First-principles data

tetragonal (P4mm) BaTiO3(001) sandwiched between short-circuited Cr(001) electrodes, 16 cation planes thick, ending in TiO2 below and BaO above, bcc Cr strained to fit the film, single domain, polarized away from the top interface, reached by spontaneous reversal from the opposite polarity | RPBE on r2SCAN+rVV10 geometries (remark: not checked against measurements; carriers spilled into the film in r2SCAN+rVV10, so barriers and fields reflect a pinned band edge, not the interface) | out-of-plane electric field in the film (negative if it opposes the polarization) 1.7 MV/cm
a shorted capacitor of polar (Pca21) ZrO2 (001) between Ti-ended TiN(111) electrodes, 6 cation planes thick, rock-salt TiN strained to fit the film, abrupt single-domain model, polarization counted from cubic fluorite | TASK on r2SCAN+rVV10 geometries (remark: not checked against measurements; the film is so thin that its interfaces distort its middle) | out-of-plane electric field in the film (negative if it opposes the polarization) -3.2 MV/cm
ferroelectric o-phase (Pca21) Hf0.5Zr0.5O2 (001) layer between two grounded W (110) contacts, 8 cation planes thick, ordered alloy, bcc W strained to fit the film, abrupt single-domain model, polarization counted from cubic fluorite, with Y in place of all the outermost cations and 1/2 O removed for each outermost cation at its top interface, polarized toward the top interface | TASK on r2SCAN+rVV10 geometries (remark: not checked against measurements) | out-of-plane electric field in the film (negative if it opposes the polarization) -2.8 MV/cm
a shorted capacitor of tetragonal (P4mm) BaTiO3 (001) between RuO2-ended SrRuO3(001) electrodes, 17 cation planes thick, ending in BaO, at -3% biaxial strain, cubic perovskite SrRuO3 strained to fit the film, abrupt single-domain model | PBEsol on r2SCAN+rVV10 geometries (remark: not checked against measurements; sensitive to the k-mesh; sensitive to spin; carriers spilled into the film in r2SCAN+rVV10, so barriers and fields reflect a pinned band edge, not the interface) | out-of-plane electric field in the film (negative if it opposes the polarization) -3.7 MV/cm
ferroelectric o-phase (Pca21) Hf0.5Zr0.5O2 (001) layer between two grounded Mo (110) contacts, 8 cation planes thick, ordered alloy, bcc Mo strained to fit the film, abrupt single-domain model, polarization counted from cubic fluorite, with Ta in place of all the outermost cations and 1/2 O added for each outermost cation at its top interface, polarized toward the top interface | TASK on r2SCAN+rVV10 geometries (remark: not checked against measurements) | out-of-plane electric field in the film (negative if it opposes the polarization) -2.2 MV/cm
MFM capacitor at V = 0 (film: Pca21 Hf0.5Zr0.5O2 (001), both electrodes: TiN (111) with Ti termination), 8 cation planes thick, ordered alloy, rock-salt TiN strained to fit the film, abrupt single-domain model, polarization counted from cubic fluorite, with 1/6 O removed for each outermost cation at its top interface, polarized away from the top interface | LDA on r2SCAN+rVV10 geometries (remark: not checked against measurements; the film became distorted at an interface) | out-of-plane electric field in the film (negative if it opposes the polarization) -1.3 MV/cm
polar o-phase (Pca21) Hf0.5Zr0.5O2(001) with CoSi2(110) top and bottom contacts shorted together, 8 cation planes thick, ordered alloy, fluorite-type CoSi2 strained to fit the film, abrupt single-domain model, polarization counted from cubic fluorite | PBEsol on r2SCAN+rVV10 geometries (remark: not checked against measurements) | out-of-plane electric field in the film (negative if it opposes the polarization) 0.5 MV/cm
tetragonal (P4mm) PbTiO3(001) sandwiched between short-circuited Pt(001) electrodes, 9 cation planes thick, ending in PbO, fcc Pt strained to fit the film, abrupt single-domain model | PBEsol on r2SCAN+rVV10 geometries (remark: not checked against measurements; the film is so thin that its interfaces distort its middle) | out-of-plane electric field in the film (negative if it opposes the polarization) -1.5 MV/cm
a shorted capacitor of wurtzite AlN (0001) between Si-ended CoSi2(001) electrodes, 8 cation planes thick, fluorite-type CoSi2 strained to fit the film, abrupt single-domain model | LDA on r2SCAN+rVV10 geometries (remark: not checked against measurements; an electrode reconstructed) | out-of-plane electric field in the film (negative if it opposes the polarization) 6.0 MV/cm
(001)-oriented m-ZrO2 (P21/c) between two molybdenum (110) electrodes shorted to each other, 8 cation planes thick, clamped to the polar phase's lattice, twofold axis a along the polar phase's long axis, bcc Mo strained to fit the film, abrupt single-domain model | LDA on r2SCAN+rVV10 geometries (remark: not checked against measurements) | out-of-plane electric field in the film (magnitude) 0.2 MV/cm
(001)-oriented ferroelectric BaTiO3 film (P4mm) sandwiched between short-circuited cobalt-terminated CoAl(001) electrodes, 16 cation planes thick, ending in TiO2 below and BaO above, CsCl-type CoAl strained to fit the film, abrupt single-domain model, polarized away from the top interface | PBEsol on r2SCAN+rVV10 geometries (remark: not checked against measurements; sensitive to spin; carriers spilled into the film in r2SCAN+rVV10, so barriers and fields reflect a pinned band edge, not the interface) | out-of-plane electric field in the film (negative if it opposes the polarization) -1.8 MV/cm
a shorted capacitor of tetragonal (P4mm) BaTiO3 (001) between V(001) electrodes, 16 cation planes thick, ending in TiO2 below and BaO above, bcc V strained to fit the film, abrupt single-domain model, polarized away from the top interface | r2SCAN+rVV10 (remark: not checked against measurements; the electrode is strained by up to 5.9%; carriers spilled into the film in r2SCAN+rVV10, so barriers and fields reflect a pinned band edge, not the interface) | out-of-plane electric field in the film (negative if it opposes the polarization) 1.1 MV/cm
a shorted capacitor of tetragonal (P4mm) BaTiO3 (001) between Al(001) electrodes, 17 cation planes thick, ending in BaO, fcc Al strained to fit the film, abrupt single-domain model | LDA on r2SCAN+rVV10 geometries (remark: not checked against measurements; an electrode reconstructed; sensitive to spin; carriers spilled into the film in r2SCAN+rVV10, so barriers and fields reflect a pinned band edge, not the interface; rough, as the potential in the film isn't linear) | out-of-plane electric field in the film (negative if it opposes the polarization) 0.0 MV/cm
MFM capacitor at V = 0 (film: Pca21 HfO2 (001), both electrodes: TaC (111) with Ta termination), 8 cation planes thick, rock-salt TaC strained to fit the film, abrupt single-domain model, polarization counted from cubic fluorite | LDA on r2SCAN+rVV10 geometries (remark: not checked against measurements) | out-of-plane electric field in the film (negative if it opposes the polarization) 3.3 MV/cm
wurtzite Al0.67Sc0.33N(0001) film sandwiched between two Pt(111) electrodes under short-circuit boundary conditions, 8 cation planes thick, ordered alloy with zigzag chains of the rarer cation, fcc Pt strained to fit the film, abrupt single-domain model | PBEsol in Quantum ESPRESSO on r2SCAN+rVV10 geometries (remark: not checked against measurements) | out-of-plane electric field in the film (negative if it opposes the polarization) 1.9 MV/cm
ferroelectric o-phase (Pca21) Hf0.5Zr0.5O2 (111) layer between two grounded Ru (0001) contacts, 6 cation planes thick, ordered alloy, hcp Ru strained to fit the film, abrupt single-domain model, polarization counted from cubic fluorite, with 1/4 O removed for each outermost cation at its top interface, polarized away from the top interface | r2SCAN+rVV10 (remark: not checked against measurements) | out-of-plane electric field in the film (negative if it opposes the polarization) 2.5 MV/cm
shorted parallel-plate capacitor made of (0001)-oriented WZ Al0.67Sc0.33N and (111)-oriented, titanium-terminated TiN electrodes, 8 cation planes thick, ordered alloy with zigzag chains of the rarer cation, at +2% biaxial strain, rock-salt TiN strained to fit the film, abrupt single-domain model | PBEsol on r2SCAN+rVV10 geometries (remark: not checked against measurements; a band edge may be pinned at the Fermi level) | out-of-plane electric field in the film (negative if it opposes the polarization) 5.5 MV/cm
wurtzite-structured AlN(0001) thin film with molybdenum-terminated MoN(0001) top and bottom electrodes shorted together, 8 cation planes thick, NiAs-type MoN strained to fit the film, abrupt single-domain model | TASK on r2SCAN+rVV10 geometries (remark: not checked against measurements) | out-of-plane electric field in the film (negative if it opposes the polarization) 3.8 MV/cm
MFM capacitor at V = 0 (film: Pca21 ZrO2 (001), both electrodes: TaC (111) with Ta termination), 8 cation planes thick, rock-salt TaC strained to fit the film, abrupt single-domain model, polarization counted from cubic fluorite | r2SCAN+rVV10 (remark: not checked against measurements) | out-of-plane electric field in the film (negative if it opposes the polarization) 3.2 MV/cm
ferroelectric o-phase (Pca21) Hf0.5Zr0.5O2 (001) layer between two grounded Zr (0001) contacts, 8 cation planes thick, ordered alloy, hcp Zr strained to fit the film, abrupt single-domain model, polarization counted from cubic fluorite | r2SCAN+rVV10 (remark: not checked against measurements; the electrode is strained by up to 6.6%; an electrode reconstructed) | out-of-plane electric field in the film (negative if it opposes the polarization) 2.5 MV/cm
wurtzite Al0.67Sc0.33N(0001) film sandwiched between two Al(111) electrodes under short-circuit boundary conditions, 8 cation planes thick, ordered alloy with zigzag chains of the rarer cation, fcc Al strained to fit the film, abrupt single-domain model, with 1/3 N added for each outermost cation at its top interface, polarized toward the top interface | LDA on r2SCAN+rVV10 geometries (remark: not checked against measurements; an electrode reconstructed) | out-of-plane electric field in the film (negative if it opposes the polarization) -0.1 MV/cm
tetragonal (P4mm) BaTiO3(001) sandwiched between short-circuited Pt(001) electrodes, 16 cation planes thick, ending in TiO2 below and BaO above, fcc Pt strained to fit the film, abrupt single-domain model, polarized toward the top interface | TASK on r2SCAN+rVV10 geometries (remark: not checked against measurements) | out-of-plane electric field in the film (negative if it opposes the polarization) 2.1 MV/cm
a shorted capacitor of tetragonal (P4mm) KNbO3 (001) between SrO-ended SrMoO3(001) electrodes, 17 cation planes thick, ending in NbO2, cubic perovskite SrMoO3 strained to fit the film, abrupt single-domain model | TASK on r2SCAN+rVV10 geometries (remark: not checked against measurements; sensitive to the k-mesh; carriers spilled into the film in r2SCAN+rVV10, so barriers and fields reflect a pinned band edge, not the interface; rough, as the potential in the film isn't linear) | out-of-plane electric field in the film (negative if it opposes the polarization) 0.0 MV/cm
wurtzite Al0.67Sc0.33N(0001) film sandwiched between two Mo(110) electrodes under short-circuit boundary conditions, 8 cation planes thick, ordered alloy with zigzag chains of the rarer cation, bcc Mo strained to fit the film, abrupt single-domain model, with 2/3 N added for each outermost cation at its top interface, polarized away from the top interface | r2SCAN+rVV10 (remark: not checked against measurements; an electrode reconstructed) | out-of-plane electric field in the film (negative if it opposes the polarization) -2.4 MV/cm
ferroelectric o-phase (Pca21) Hf0.5Zr0.5O2 (001) layer between two grounded Hf (0001) contacts, 8 cation planes thick, ordered alloy, hcp Hf strained to fit the film, abrupt single-domain model, polarization counted from cubic fluorite | TASK on r2SCAN+rVV10 geometries (remark: not checked against measurements; the electrode is strained by up to 5.1%) | out-of-plane electric field in the film (negative if it opposes the polarization) 2.2 MV/cm